DFT results

At the rev-vdW-DF2 with HSE06 band edges level, substitutional Sr on the W site (Sr_W) in tungstenite (WS2) (space group P63/mmc) (chemical potentials referenced to the elemental phases) (remark: not converged with the cell's size; a lower state may be missing; not checked against measurements) shows a midgap formation energy of 3.35 eV and an energetically most favorable charge state, Fermi level halfway between VBM and CBM of -2 e. According to ωB97M-V//ωB97X-D3(BJ), the process ZrS(g) + e⁻ → Zr⁺(g) + S(g) + 2e⁻ (remark: not checked against measurements; a ground state's spin is unsure; spin-contaminated; an atom's spin-orbit lowering may be too small) has a thermodynamic threshold energy at 0 K of 12.01 eV. At the rev-vdW-DF2 level, CH3C(CH)O(a) → CH3CCH(a) + O(a) on CoAl(110)-Al/Co (remark: this method missed its lab check) shows an activation barrier relative to the adsorbed reactant of 0.29 eV. At the r2SCAN meta-GGA level, an In atom (bonded to 6 O; to 5 O without the defect; 3.59 Å from the defect) at an O vacancy (charge 0; the missing O was bonded to 4 In; nearest metals In at 1.6 Å, In at 1.8 Å, In at 2.2 Å, In at 2.5 Å and In at 3.6 Å) in In2O3 in the amorphous state (remark: such values missed their lab check, which had only other elements; a learned potential made the glass) shows a ¹¹⁵In quadrupole coupling C_Q (eQV_zz/h) of 125 MHz and an asymmetry η_Q of the quadrupole coupling tensor of 0.50. At the ωB97X-D3(BJ) level, gaseous IrCp(CO)(py)⁻ (doublet, anion of: carbonyl(cyclopentadienyl)(pyridine)iridium) shows a Hirshfeld N_α − N_β for the carbonyl ligand of 0.01 and a Hirshfeld spin population on the pyridine ligand of 0.98. At the LAK on r2SCAN geometries level, a Ga atom (bonded to 5 O; to 4 O without the defect; 3.47 Å from the defect) at an O vacancy (charge +2; the missing O was bonded to 3 Ga; nearest metals Ga at 2.4 Å, Ga at 2.5 Å, Ga at 2.6 Å, Ga at 3.5 Å and Ga at 3.5 Å) in Ga2O3 in the amorphous state (remark: such values missed their lab check; a learned potential made the glass; includes a lasting rearrangement of the glass) shows a ⁷¹Ga quadrupole coupling C_Q (eQV_zz/h) of -35.9 MHz. According to HSE06 hybrid DFT, O on Se's site beside O on Se's site in the same plane in free-standing monolayer 2H-WSe2 (remark: not checked against measurements) has a binding energy E_b (isolated defects minus complex) for neutral pair from neutral constituents of -0.06 eV. At the rev-vdW-DF2 level, a 3-layer stack of MoS2 in AbA CaC AbA stacking (sites lettered from the bottom, anions in capitals, in an applied vertical field D/ε0, positive upward, atoms held fixed, steps are vacuum above minus below, without the applied field's own drop) (remark: not checked against measurements) shows a potential step ΔV under a vertical field of -2 V/nm of -3137.4 mV, a potential step ΔV under a vertical field of -1 V/nm of -1568.7 mV, a potential step ΔV under a vertical field of -0.4 V/nm of -627.5 mV, a potential step ΔV under a vertical field of 0 V/nm of 0.0 mV, a potential step ΔV under a vertical field of 0.4 V/nm of 627.5 mV and a potential step ΔV under a vertical field of 1 V/nm of 1568.6 mV. According to r2SCAN+rVV10, W-doped polar orthorhombic (Pca2_1) HfO2 with W on 12.5% of the cation sites and compensating vacancies on 6.25% of the cation sites (no applied stress, one SQS realization with cell contents Hf26W4O64) (remark: not checked against measurements) has a computed bandgap energy (counting any defect levels) of 3.19 eV. At the r2SCAN+rVV10 level, a shorted capacitor of wurtzite Al0.67Sc0.33N (0001) between Si-ended CoSi2(111) electrodes (8 cation planes thick, ordered alloy with zigzag chains of the rarer cation, fluorite-type CoSi2 strained to fit the film, abrupt single-domain model) (remark: not checked against measurements; an electrode reconstructed) shows an out-of-plane polarization ratio P_mid-film/P_bulk of 101 %. At the r2SCAN on r2SCAN+rVV10 geometries level, one CO molecule in PSG with a 1:8 P:Si atomic ratio (modeled as Si32P4O74) (at one supercell's bottleneck, with a closest O–O contact of 2.53 Å and its centre 2.21 Å from the nearest atom of the empty host) (remark: not checked against measurements; the glass is a bond-switching model) shows an activation energy of permeability (peak of the lowest-barrier path across the glass, gas-phase reference) of 0.97 eV and a diffusion activation energy E_D (maximum along the most favourable pathway through the glass, measured from the most stable site) of 1.09 eV. At the RPA+rSE@PBEsol//r2SCAN+rVV10 level, HF adsorbed on fluorinated rutile TiO2(110), with 5.2 terminal F and 5.2 bridging F per nm² (coverage 0.87 per nm², intact) (remark: not checked against measurements; depends on the slab's thickness; the surface is metastable, as it has a lower form) shows an adsorption energy, defined as E(adsorbate/surface) − E(surface) − E(free adsorbate) of -0.28 eV. According to r2SCAN+rVV10, the reaction C2H3O2* + NH3 → AcOH + NH2* at a full inhibitor layer of acetic acid (bound by AcOH → C2H3O2* + ½ H2; 7.6 per nm²) on clean ruthenium (0001) surface (cell footprint 1.57 nm²) has a Bader charge on the reacting N atom in the transition state of -1.23 e and a Bader charge on the reacting H atom in the transition state of 0.57 e. According to r2SCAN on r2SCAN+rVV10 geometries, a vacuum-separated Hf0.5Zr0.5O2 (100) slab containing 6 cation planes and constructed from the antipolar orthorhombic structure (space group Pbca) (Miller indices referred to a 10.0 × 5.2 × 5.1 Å cell, alternating Hf and Zr planes, under -3% biaxial strain, clean surfaces) (remark: not checked against measurements) has an E_bulk(parent crystal, same strain) − E_bulk(monoclinic P21/c, unstrained) of 136.5 meV per cation. According to r2SCAN+rVV10, a wurtzite-phase Al0.67Sc0.33N(0001) layer between two aluminum (111) contacts held at the same potential (8 cation planes thick, ordered alloy with zigzag chains of the rarer cation, fcc Al strained to fit the film, abrupt single-domain model, with 1/3 F added for each outermost cation at its top interface, polarized toward the top interface) (remark: the same calculation in HSE06 missed its lab check; an electrode reconstructed) has a Φ_n (P pointing away from the interface) of 0.77 eV, an n-type SBH (polarization into the interface) of 0.70 eV, a p-type SBH (polarization away from the interface) of 2.43 eV and a hole injection barrier at the electrode to which the polarization points of 2.50 eV. At the r2SCAN ΔSCF level, the H–C complex (H_i–C_i) in 4H-SiC (4H polytype, charge -1, on the C site with 4 Si at 1.88 to 1.90 Å, atom: C with 1 H at 1.09 Å, 1 C at 1.47 Å and 2 Si at 1.72 to 1.84 Å, part of the defect) (remark: such values missed their lab check; it made C-H's shift too negative) shows a ΔE_B(C 1s) relative to the perfect-crystal C site average of -1.08 eV. At the ωB97M-V//ωB97X-D3(BJ) level, the gas-phase silylation RhCl(PF3)2 + SiH2Cl2 → Rh(SiHCl2)(PF3)2 + HCl (remark: not checked against measurements) shows an enthalpy change at 298 K from the separated reactants to the singlet activated complex of step 2 of 2 of -5.6 kJ mol⁻¹. At the HSE06 on r2SCAN geometries level, an H atom (of a hydroxyl; nearest O at 0.976 and 2.03 Å; its O has Ga at 2.04 Å (which has 5 O), In at 2.26 Å (5 O), In at 2.42 Å (6 O)) at interstitial H (charge +1; as a hydroxyl; nearest metals Ga at 2.5 Å, In at 2.8 Å, In at 2.9 Å, In at 3.0 Å and In at 3.0 Å) in low-density amorphous InGaZnO4 (4.75 g/cm³) (remark: such values missed their lab check, which had only other elements; a learned potential made the glass; includes a lasting rearrangement of the glass) shows a ²H quadrupole coupling constant C_Q of 0.264 MHz and an asymmetry η_Q of the quadrupole coupling tensor of 0.03. According to transition-state theory on r2SCAN+rVV10 (no better than guessing on published processes), the initial uptake of tricarbonyl(trimethylenemethane)ruthenium after the inhibitor (dimethylamino)trimethylsilane (100 Pa; a full layer wherever it stays) on TiN(111), with a full layer of F in the places of the next N versus amorphous SiO2 with 4.1 OH per nm² (precursor at 10 Pa) (remark: this method missed its lab check on sticking probabilities; first steps on ideal surfaces, not a film's selectivity; one patch of a glass that a learned potential made; the limits are for a further step that takes 1 s or no time; the reference surface relaxed to a lower form; the slab has a lower form; this approach missed its lab check on selectivity; uptake on F-covered TiN may be too high; uptake on SiO2 is rough) has a lower limit of log10 of the uptake rate on F-covered TiN over that on SiO2 (150 °C) of 12.2, a lower limit of log10 of the uptake rate on F-covered TiN over that on SiO2 (250 °C) of 10.4, a upper limit of log10 of the uptake rate on F-covered TiN over that on SiO2 (150 °C) of 15.8 and a upper limit of log10 of the uptake rate on F-covered TiN over that on SiO2 (250 °C) of 15.3. At the rev-vdW-DF2 level, Ge in place of one Si atom in the top plane of the Si-terminated PtSi(011) surface (axes b < a < c) shows a Ge height above the topmost atoms of the clean surface of 0.26 angstrom, a deviation of the germanium atom from the regular lattice position of 0.26 angstrom, a shortest d(Ge–Pt) of 2.61 angstrom, a shortest d(Ge–Si) of 2.88 angstrom, a partial charge on Ge from Bader analysis of 0.45 e and a largest atomic displacement in the host lattice of 0.06 angstrom. According to DFT (PBEsol), the band of the symmetric C-H stretch of CH3 bonded to Si (2 modes per cell) at the reacting site after the step O-H* + SiMe3(NMe2) → O-SiMe2(NMe2)* + CH4 on SiO2 (amorphous, surface OH: 4.1 nm⁻²) (cell covering 1.5 square nanometres) (remark: not checked against measurements; one small patch, and a learned potential made the glass; the product may have lower forms; rough, from few k-points) has a sum of the two in-plane components of the infrared intensity per cell of 810 km/mol. At the CCSD(T)//ωB97X-D3(BJ) level, the gas-phase oxidative addition Co(CO)3 + NH3 → CoH(NH2)(CO)3 (remark: the same calculation in ωB97M-V missed its lab check on activation energies; a large T1 diagnostic; its basis overbinds saddles with such heavy atoms, so the barrier is probably too low) shows an activation enthalpy at 298 K relative to the separated reactants on the doublet surface of 56.2 kJ mol⁻¹. At the r2SCAN-D4//ωB97X-D3(BJ) level, the gas-phase ion-pair formation e⁻ + TeH(NEtMe) → Te(NEtMe)⁺ + H⁻ + e⁻ (remark: not checked against measurements; a ground state's spin is unsure) shows a thermodynamic threshold energy at 0 K of 9.04 eV. According to r2SCAN meta-GGA, an O atom (bonded to 3 In; 2.94 Å from the defect) at an O vacancy (charge 0; the missing O was bonded to 2 In and 1 Ga; nearest metals Ga at 1.7 Å, In at 1.9 Å, In at 2.0 Å, Ga at 3.7 Å and In at 3.7 Å) in a-InGaO (In:Ga = 1:1) (remark: such values missed their lab check; a learned potential made the glass; the structure isn't a minimum in HSE06) has a ¹⁷O quadrupole coupling constant (C_Q) of 4.30 MHz and an asymmetry η_Q of the quadrupole coupling tensor of 0.33.